Computed values

Q: What does r²SCAN+rVV10 give for a short-circuited Ag(001)/KNbO3(001)/Ag(001) capacitor with a tetragonal P4mm film (17 cation planes thick, ending in NbO2, fcc Ag strained to fit the film, started as one domain, polarity named as it started, at the interface that the polarization points away from) (remark: not checked against measurements; the film split into two opposed domains, so its polarization and field are only means)?
A: The distance from the film's outermost cations to the electrode's first plane is 2.72 Å, the buckling of the electrode's first plane is 0.00 Å, the Bader charge of the nearer half of the electrode is 0.64 e/nm², the mean Bader charge of the film's outermost O is -1.22 e and the greatest height of the film's O beyond its outermost cations is 0.24 Å.

Q: What does PBEsol give for the band of the Si-Ge stretch of GeH3 bonded to Si (mixed with the motion of the slab's own bonds; one mode per cell) at the reacting site after the step GeH4(g) → GeH3* + H* (at the two atoms of one dimer (bare Si and bare Sn)) on clean Si(001)-(2×1) surface (2.4 nm² cell) (remark: the product may have lower forms; less sure, as it couples to atoms that were held)?
A: The harmonic wavenumber is 395 cm-1.

Task: estimate the r²SCAN result for an O atom (bonded to 1 Ga and 2 Zn; 2.35 Å from the defect) at an O vacancy holding two H (charge 0; as two H on metals; the missing O was bonded to 2 Ga and 2 Zn; nearest metals Zn at 1.7 Å, Ga at 2.0 Å, Ga at 2.2 Å, Zn at 2.4 Å and Zn at 3.5 Å) in amorphous Ga-Zn-O with Ga:Zn = 2:1 (remark: such values missed their lab check; a learned potential made the glass).
Answer: quadrupole coupling C_Q of ¹⁷O 5.90 MHz and field-gradient asymmetry η 0.07

Q: What does HISS + transition-state theory with a kT/h prefactor give for oxygen vacancy near the a-HfO2/a-SiO2 interface (model 2) (5.3 Å into the amorphous SiO2 from interface 1, total charge 0, reaction: Si-Si + H2 → Si-H + H-Si) (remark: one path at one site in one model; not checked against measurements)?
A: The log10 of the zero-point-corrected forward rate per second (at 125 °C) is -12.6, the log10 of the zero-point-corrected forward rate per second (at 400 °C) is -1.9, the log10 of the zero-point-corrected reverse rate per second (at 125 °C) is -27.0 and the log10 of the zero-point-corrected reverse rate per second (at 400 °C) is -10.4.

Task: estimate the PBEsol on HSE06 geometries result for a pair made of O-site C and O-site Cl in monoclinic ZrO2 (space group No. 14) (charge -2, spin 1/2, on the O site with 4 Zr at a mean 2.21 Å and the O site with 3 Zr at a mean 2.09 Å, about C1 symmetry, nucleus: Cl with 3 Zr at 2.41 to 2.64 Å, 2 O at 2.63 to 2.69 Å and 1 C at 2.72 Å, part of the defect, 2.41 Å from the atom with the most spin).
Answer: quadrupole coupling eQVzz/h of ³⁵Cl 11.8 MHz and net spin on the atom (in its Voronoi cell) 0.014 electrons

Task: estimate the HSE06 result for interstitial O near the interface of SiO2 on the polar faces of GaN (3.0 Å into the GaN from interface 1, the Ga face, (0001), of GaN against SiO2, bonded to 4 Ga at charge +2, bonded to 3 Ga + 1 N at charge 0) (remark: one site in one model; includes a wider rearrangement of the stack; the defect moves or rebonds away from this site; this method missed its lab check).
Answer: vertical level above valence band of GaN (charge +2 to +1) 2.26 eV, relaxation energy after the vertical transition (charge +2 to +1) 0.89 eV, vertical level above valence band of GaN (charge +1 to +2) 0.53 eV, relaxation energy after the vertical transition (charge +1 to +2) 0.85 eV and mass-weighted displacement ΔQ between the charge states (+2/+1) 2.4 amu^½ Å

Q: What does rev-vdW-DF2 give for an ordered monolayer of the thiol C12H23F3S (R-SH → RS* + ½ H2, R = 12,12,12-trifluorododecyl) on pristine (111) facet of Ir (4.49 molecules per nm², 2 per cell)?
A: The number of gauche bonds in the tails is 0 per cell, the mean number of bonds to the surface is 2.5 per molecule and the mean bond length from the molecule's S to the surface's Ir is 2.47 Å.

Q: What does HSE06 give for a pair made of O-site F and Y-site Hf in cubic Y2O3 (space group No. 206) (in its lowest form at each charge) (remark: the supercell may bias an open shell's anisotropy; not checked against measurements)?
A: The transition level above the valence band top at a hydrostatic volume change of -1.5% (0/-1) is 5.484 eV, the transition level above the valence band top at a hydrostatic volume change of +1.5% (0/-1) is 5.328 eV, the transition level above the valence band top at -2% biaxial strain in the (001) plane in the most favourable orientation (0/-1) is 5.476 eV, the transition level above the valence band top at +2% biaxial strain in the (001) plane in the most favourable orientation (0/-1) is 5.244 eV, the transition level above the valence band top at -1% strain under uniaxial stress along [110] in the most favourable orientation (0/-1) is 5.403 eV and the transition level above the valence band top at +1% strain under uniaxial stress along [110] in the most favourable orientation (0/-1) is 5.356 eV.

Task: estimate the r²SCAN+rVV10 result for an N atom (bonded to H, C and Si, and to Mg of the surface; one of 2 alike) of intact adsorbed SiH2(NHtBu)2 on clean (100)-oriented MgO surface (coverage 0.71 per nm²).
Answer: bond length N-H 1.02 Å, bond length N-C 1.49 Å, bond length N-Si 1.79 Å, bond length N-Mg (to the surface) 2.39 Å and height above the adsorbate-free surface's top heavy atom 2.4 Å

Q: What does PBE0-D3(BJ)/SMD//B3LYP-D4 give for the aqueous cleavage of the Si-Si bond of SiF3-SiH2PH2 (a cluster model of phosphorus-doped silicon) by HF (3 further explicit waters, etchant at 1 mol/L, associative path) (remark: this method missed its lab check; the change with temperature is unreliable)?
A: The log10 of the Eyring rate per bond in s⁻¹ (80 °C, 1 mol/L of etchant) is -5.2.

Q: What does HSE06 give for H_i near the HfO2/SiO2/Si0.75Ge0.25(001) interface (Si0.75Ge0.25 strained to Si) (1.4 Å into the amorphous SiO2 from interface 1, the upper (001) face of Si0.75Ge0.25 against SiO2, bonded to 2 Si at charge +1, bonded to 1 Si at charge -1) (remark: one site in one model; its depth differs with its charge)?
A: The net spin moment (charge state +1) is 0.00 μB, the length of the H atom's shortest bond, to Si (charge state +1) is 1.578 Å and the intrinsic atomic orbital (IAO) charge of the H atom (charge state +1) is -0.17 e.

Task: estimate the r²SCAN ΔSCF on r²SCAN+rVV10 geometries result for a C atom (bonded to H, 2 C and Ru; C-C 1.42 to 1.43 Å, C-Ru 2.22 Å; one of 3 alike) of intact adsorbed Ru(EtCp)2 on bare RuAl(110) (coverage 1.00 per nm²) (remark: not checked against measurements; partly dissociated, with a bond stretched by over 18%; at best metastable, as a reacted form is lower; a charge-transfer final state, so the main line may lie higher).
Answer: core-level C 1s binding-energy shift (relative to C bonded to H, 2 C and Ru in gaseous Ru(EtCp)2, a mean over 3 such atoms, after adding the adsorbate-free surface's work function) -0.23 eV and final-state (screening) part of the C 1s shift (relative to C bonded to H, 2 C and Ru in gaseous Ru(EtCp)2, a mean over 3 such atoms, after adding the adsorbate-free surface's work function) -2.10 eV

Q: What does PBEsol on HSE06 geometries give for a pair made of Si-site Zr and the Cu interstitial in quartz (SiO2) (space group No. 154) (charge +2, spin 1/2, about C1 symmetry, nucleus: Zr with 4 O at 1.88 to 2.06 Å, part of the defect, 3.0 Å from the atom with the most spin) (remark: hardly checked against measurements for such a metal; the isotropic part is numerically unsure by about 3 MHz; the isotropic part lacks core polarization)?
A: The isotropic ⁹¹Zr hyperfine coupling a is 5.53 MHz.

Task: estimate the r²SCAN+rVV10 result for the etch step (*N)3SiF + CF4(g) → (*N)2SiF2 + *N(CF3) (CF4 breaking the Si-N back bond) on amorphous Si3N4 surface bearing 4.3 fluorine atoms and 4.3 NH groups per square nanometer (at the Si that starts bonded to F at 1.58, N at 1.73, N at 1.77 and N at 1.80 Å, whose 1.73 Å bond breaks, 1.16 nm² cell) (remark: one patch of a glass that a learned potential made; one site of one small amorphous model; the surface is metastable, as it has a lower form).
Answer: zero-point correction to the adsorption energy before reaction 0.01 eV

Q: What does r²SCAN on HSE06 geometries give for a pair made of Hf-site Lu and Hf-site Lu in monoclinic HfO2 (space group No. 14) (charge -1, spin 1/2, about C1 symmetry, nucleus: O with 2 Hf at 2.00 to 2.09 Å and 1 Lu at 2.16 Å, 2.81 Å from the atom with the most spin) (remark: this charge is never the stable one)?
A: The quadrupole coupling eQVzz/h of ¹⁷O is 1.15 MHz and the net spin on the atom (in its Voronoi cell) is 0.039 electrons.

Task: estimate the HSE06-D3(BJ)//r²SCAN+rVV10 result for the reaction GeH4(g) → GeH3* + H* (dissociative adsorption) at the two atoms of one dimer (bare Si and bare Si) on otherwise H-passivated 3C-SiC(001)-2×1 (1.52 nm² cell) (remark: not checked against measurements).
Answer: adsorption energy before reaction (negative if bound) -0.71 eV and reaction energy (from the separated reactants to the product) -3.48 eV

Task: estimate the collision-limit rate theory on ωB97M-V//ωB97X-D3(BJ) result for the insertion reaction HfF4 + GeH2 → Hf(GeH2F)F3 in the gas phase (remark: this method missed its lab check on rates; no saddle was found, and the real rate may be far lower; may be far slower at low pressure; the bond is only partly broken in the product).
Answer: log10 of an upper bound on the rate constant in cm³ molecule⁻¹ s⁻¹ (100 °C, high-pressure limit) -9.5, log10 of an upper bound on the rate constant in cm³ molecule⁻¹ s⁻¹ (200 °C, high-pressure limit) -9.5, log10 of an upper bound on the rate constant in cm³ molecule⁻¹ s⁻¹ (300 °C, high-pressure limit) -9.5 and log10 of an upper bound on the rate constant in cm³ molecule⁻¹ s⁻¹ (400 °C, high-pressure limit) -9.5

Q: What does rev-vdW-DF2//r²SCAN+rVV10 give for the reaction SiH2Cl2 → SiH2Cl* + Cl* (dissociative adsorption) on uncovered Pd(111) surface (1.05 nm² cell) (remark: not checked against measurements; its electronic state is in doubt; other bonds change too)?
A: The reaction energy (from the separated reactants to the product) is -1.92 eV.

Task: estimate the r²SCAN on r²SCAN+rVV10 geometries result for a surface O atom (bonded to 4 La; 0.8 Å below the adsorbate-free surface's top heavy atom) beside intact adsorbed acetic acid on clean hexagonal La2O3(0001) (coverage 0.83 per nm²) (remark: at best metastable, as a reacted form is lower).
Answer: Bader charge of O (ground state) -1.36 e

Q: What does PBE0-D3(BJ)/SMD//B3LYP-D4 give for the wet-etch step in which HF in water breaks the Si-Ge bond of the SiGe cluster model Si(OH)2F-GeH3 (3 further explicit waters, etchant at 1 mol/L, associative path) (remark: this method missed its lab check)?
A: The Gibbs energy of the reactant complex relative to the separated reactants (25 °C) is 13.9 kJ/mol, the Gibbs energy of the first transition state relative to the separated reactants (Si-F forms and 2 H transfers, 25 °C) is 37.5 kJ/mol, the Gibbs energy of the first intermediate relative to the separated reactants (adduct, 25 °C) is 26.8 kJ/mol, the Gibbs energy of the second transition state relative to the separated reactants (Si-Ge breaks, 25 °C) is 63.7 kJ/mol, the Gibbs energy of the second intermediate relative to the separated reactants (with the bond broken and a new group on the center, 25 °C) is 43.2 kJ/mol and the Gibbs energy of the product complex relative to the separated reactants (25 °C) is -84.1 kJ/mol.

Q: What does DD-PBE0 on HSE06 geometries give for a pair made of O-site Cl and O-site N in beta-Ga2O3 (charge +1, spin 1/2, on the O site with 3 Ga at a mean 1.91 Å and the O site with 3 Ga at a mean 1.87 Å, about C1 symmetry, nucleus: Ga with 3 O at 1.83 to 1.86 Å and 1 N at 1.89 Å, 1.89 Å from the atom with the most spin) (remark: the isotropic part lacks core polarization)?
A: The isotropic ⁶⁹Ga hyperfine coupling a is -120 MHz and the axial ⁶⁹Ga hyperfine coupling b (A∥ = a + 2b) is 2.89 MHz.

Task: estimate the r²SCAN+rVV10 result for layer-doped Pca21 ZrO2 (Al cation fraction 6.25%, adjacent cation planes parallel to the ab plane filled in succession, charge compensated by vacancies on 1.56% of the O sublattice) (stress-free, Zr30Al2O63 cell, single domain, axis 1 the long one and 3 along the polarization as counted from fluorite) (remark: not checked against measurements).
Answer: elastic constant C44 76 GPa, elastic constant C55 69 GPa and elastic constant C66 112 GPa

Q: What does r²SCAN give for a pair made of substitutional Al and the F interstitial in Ge-I (at the measured lattice, charge 0, C1 but nearly Cs symmetry, local vibrational mode: the highest of 4, shared by the defect's Al and F) (remark: the cell may be too small)?
A: The harmonic wavenumber is 643 cm-1 and the harmonic wavenumber (64-site cell, one k-point) is 644 cm-1.

Q: What does a mean-field microkinetic model on r²SCAN+rVV10//rev-vdW-DF2 (worse than guessing on published processes) give for thermal ALD of TiSi2 on Si-terminated C49-TiSi2(021) (axes a < c < b) from Ti(N(CH3)2)3Cp, then SiH3Cl (doses: 10 Pa for 2 s then 100 Pa for 10 s, with 5 s purges) (remark: this model missed its lab check; the model has no sink for the precursor's carbon, so any that stays limits growth; saturation is unsure, as dense layers rebuild the surface; no growth of TiSi2, with solid SiC favoured; that may be false, as this functional puts deposition too far uphill)?
A: The net Si growth per cycle (200 °C) is 0.00 atoms/nm², the net Ti growth per cycle (200 °C) is 0.00 atoms/nm², the net Si growth per cycle (300 °C) is 0.00 atoms/nm², the net Ti growth per cycle (300 °C) is 0.00 atoms/nm², the net Si growth per cycle (400 °C) is 0.00 atoms/nm² and the net Ti growth per cycle (400 °C) is 0.00 atoms/nm².

Task: estimate the optB88-vdW//rev-vdW-DF2 result for the reaction RhCl3* + Si* → RhCl2* + SiCl* on Si-terminated MnP-type RhSi(011) (axes b < a < c) precovered with 12.6 Si per nm² (1.58 nm² cell) (remark: the same calculation in rev-vdW-DF2 missed its lab check on clean surfaces' barriers; the surface itself rearranges; the layer rearranges into a higher form than its reference, and a lower one may exist; it may split as it lands; the barrier may be too high, as the path starts above the reactants' lowest state; the search may have missed a lower arrangement of the layer; further bonds break past the saddle).
Answer: activation barrier from the separately adsorbed reactants 2.19 eV

Task: estimate the harmonic transition-state theory on r²SCAN+rVV10//rev-vdW-DF2 result for the conversion of the adsorbates Al(CH3CH(CH2)CH3)3F and IrF5 into the adsorbates Al(CH3CH(CH2)CH3)2F and Ir(CH3CH(CH2)CH3)F5 on IrAl(110) terminated by a mixed Al–Ir layer (remark: the same calculation in rev-vdW-DF2 missed its lab check on barriers; a bond is so stretched that an adsorbate may be little more than its pieces; the barrier may be far too high, as the path may not begin at the reactant's lowest pose; the path may not begin at the reactant's pose; only an estimate, as no saddle converged).
Answer: log10 of the forward rate constant in s⁻¹ (200 °C, per site at unit coverages) 4.0, log10 of the forward rate constant in s⁻¹ (300 °C, per site at unit coverages) 5.5, log10 of the forward rate constant in s⁻¹ (400 °C, per site at unit coverages) 6.5 and log10 of the backward rate constant in s⁻¹ (300 °C, per site at unit coverages) -4.0

Q: What does PW6B95-D3(BJ)//ωB97X-D3(BJ) give for the gas-phase reaction WF6 + Si(OH)3(Si(OH)3) → W(Si(OH)3)F5 + SiF(OH)3 (second reactant: a molecular model of an oxygen vacancy, which is an Si-Si bond; surface modeled: silica) (remark: not checked against measurements)?
A: The reaction enthalpy at 298 K is -29.6 kJ/mol.

Task: estimate the r²SCAN+rVV10 result for polar orthorhombic (Pca21) Hf0.5Zr0.5O2 with Ga on 12.5% of the cation sites and compensating vacancies on 3.12% of the O sites (clamped to the polar phase's (111) plane at -2% biaxial strain, in its own lowest orientation, one quasi-random Hf14Zr14Ga4O62 cell) (remark: not checked against measurements; the monoclinic phase is strongly distorted; the best-oriented polar phase is strongly distorted).
Answer: energy relative to the monoclinic film 8.6 meV per formula unit

Q: What does ωB97M-V//ωB97X-D3(BJ) give for the gas-phase reaction CpTa(CO)₄ + HCOOH → Ta(HCOO)(CO)4 + cyclopentadiene (remark: this method missed its lab check on activation energies)?
A: The activation enthalpy at 298 K (from separated reactants, singlet path) is 154.2 kJ/mol.

Q: What does HSE06 on r²SCAN+rVV10 geometries give for wurtzite GaN with 16.7% Sb on the cation sublattice (stress-free, one quasi-random Ga40Sb8N48 cell, lowest unconstrained path found for polarization reversal in 48 formula units) (remark: not checked against measurements; may not be the barrier out of the starting state; the saddle is unconfirmed)?
A: The switching barrier is 51.5 meV per formula unit.

Task: estimate the TASK result for an O vacancy near the interface in HfO2/SiO2/Si(001) (3.6 Å into the amorphous HfO2 from interface 3, the second interface of SiO2 with HfO2, at a site bonded to 3 Hf) (remark: one site in one model; shallow levels aren't counted; a lower structure may be missing).
Answer: stable charge with the Fermi level at the VBM of Si 2 e and stable charge with the Fermi level at the CBM of Si 0.00 e

Task: estimate the r²SCAN result for a single Rh impurity atom in low-density glassy SiO2 (charge 0, mean over cells' lowest sites) (remark: this method missed its lab check; the glass is a bond-switching model).
Answer: distance from Rh to its nearest atom 1.95 Å